{"compound": "α-quartz SiO2", "space_group": "P3221", "system": "Al on Si's site next to C on Si's site, charge -1, C1 symmetry", "method": "PBEsol at r2SCAN's lattice", "shortest C–O bond length at the defect [Å]": 1.327}
{"compound": "monoclinic HfO2", "space_group": "P21/c", "system": "C on O's site next to Lu on Hf's site, charge 0, at a 3-fold site of O, C1 symmetry", "method": "PBEsol at r2SCAN's lattice", "d(C–O) at the defect [Å]": 1.457}